Simulation summary

## wurtzite AlN (space group P6_3mc), Li_{i} defect, charge +1
HSE06 hybrid DFT results
distance from Li to N (the 4th to 6th nearest N): 2.43 Å
stretching force constant between Li and N (the 4th to 6th nearest N): -1.3 eV/Å²